Computed values

* Sr-Pd-Au-Sn compound SrPdAuSn$_{2}$ [#67], Bi replacing Sn (Bi$_{\mathrm{Sn}}$) (4-fold site), 1 of 12 replaced: HSE06 density of states N(E) averaged over approximately E$_{F}$ ± 0.4 eV 0.365 states/eV per atom
* V-Mo-Fe compound V$_{5}$MoFe$_{2}$ [#139]: HSE06 density of states N(E) averaged over approximately E$_{F}$ ± 0.4 eV 0.404 states/eV per atom
* lanthanum nickel nitride (LaNiN) [#131], Pd replacing Ni (Pd$_{\mathrm{Ni}}$), x_Pd = 25%: r²SCAN density of states N(E) averaged over approximately E$_{F}$ ± 0.4 eV 0.436 states/eV per atom
* Ni$_{6}$BSn$_{2}$ [#225], neutral vacant Ni site (Va$_{\mathrm{Ni}}$), 36 atoms per supercell: PBEsol density of states N(E) averaged over approximately E$_{F}$ ± 0.4 eV 0.582 states/eV per atom
* Ti5Ir3 [P4/mmm]: PBEsol density of states N(E) averaged over approximately E$_{F}$ ± 0.4 eV 0.770 states/eV per atom
* Fe-Al compound Fe$_{8}$Al [#139], Co replacing Fe (Co$_{\mathrm{Fe}}$) (next to 1 Al and 13 Fe), 1 of 24 replaced: HSE06 density of states N(E) averaged over approximately E$_{F}$ ± 0.4 eV 0.367 states/eV per atom, spin polarisation near the Fermi level -42.78 %, total spin magnetic moment of the cell 66.18 μB, largest single-site spin moment (m$_{max}$) 3.040 μB
* anti-ReO3-type sodium nitride, neutral vacant Na site (Va$_{\mathrm{Na}}$), 32 atoms per supercell: PBEsol density of states N(E) averaged over approximately E$_{F}$ ± 0.4 eV 0.765 states/eV per atom
* palladium mercury rhodium oxide (PdHgRh$_{2}$O$_{6}$) [#65], S replacing O (S$_{\mathrm{O}}$) (2-fold site), 1 of 18 replaced: PBEsol density of states N(E) averaged over approximately E$_{F}$ ± 0.4 eV 0.626 states/eV per atom
* rock-salt HfC [Fm-3m]: SOGGA density of states N(E) averaged over approximately E$_{F}$ ± 0.4 eV 0.142 states/eV per atom
* barium scandium tin oxide (Ba$_{2}$ScSnO$_{6}$) [#225], neutral interstitial H (H$_{\mathrm{i}}$), 30 atoms per supercell: PBEsol density of states N(E) averaged over approximately E$_{F}$ ± 0.4 eV 0.603 states/eV per atom
* Ta-Ni-Rh compound Ta$_{2}$Ni$_{3}$Rh [#38]: r²SCAN density of states N(E) averaged over approximately E$_{F}$ ± 0.4 eV 0.515 states/eV per atom
* Mn-Al compound MnAl$_{6}$ [#63], As replacing Mn (As$_{\mathrm{Mn}}$), 1 of 4 replaced: PBEsol density of states N(E) averaged over approximately E$_{F}$ ± 0.4 eV 0.413 states/eV per atom
* calcium gold copper phosphide (Ca$_{2}$AuCuP$_{2}$) [#187], neutral vacant P site (Va$_{\mathrm{P}}$) (next to 3 Cu), 24 atoms per supercell: HSE06 density of states N(E) averaged over approximately E$_{F}$ ± 0.4 eV 0.216 states/eV per atom
* Sr2Au4Ge3As [C222]: HSE06 density of states N(E) averaged over approximately E$_{F}$ ± 0.4 eV 0.322 states/eV per atom
* Rh-Pt-Cu compound RhPt$_{4}$Cu$_{7}$ [#164]: rSCAN density of states N(E) averaged over approximately E$_{F}$ ± 0.4 eV 0.531 states/eV per atom
* niobium titanium oxide (NbTi$_{5}$O$_{12}$) [#12], neutral vacant Ti site (Va$_{\mathrm{Ti}}$) (site 2 of 3), 36 atoms per supercell: PBEsol density of states N(E) averaged over approximately E$_{F}$ ± 0.4 eV 0.388 states/eV per atom